{"formula": "AuTiF6", "sg": "C2/m", "xc": "r²SCAN+U+rVV10", "remark": "elastically unstable", "second-order elastic constant C44 [GPa]": 25.4, "second-order elastic constant C55 [GPa]": 27.8, "second-order elastic constant C66 [GPa]": 23.9, "second-order elastic constant C15 [GPa]": 1.7, "second-order elastic constant C25 [GPa]": -24.8, "second-order elastic constant C35 [GPa]": 0.4}
{"formula": "Ag2SnTe2S", "sg": "Cmc21", "xc": "r²SCAN+rVV10", "G-modulus [GPa]": 12.1, "E-modulus [GPa]": 33.3, "ν": 0.38, "D_calc [g/cm³]": 5.82, "bulk modulus under hydrostatic loading [GPa]": 46.1, "elastic anisotropy index Aᵁ": 0.40}